Computed values

When the gas-phase EI fragmentation RuCl2(OH) + e⁻ → [RuCl(OH)]⁺ + Cl + 2e⁻ is calculated with ωB97M-V//ωB97X-D3(BJ) (remark: not checked against measurements; a ground state's spin is unsure), the thermochemical threshold energy at 0 K is 11.77 eV.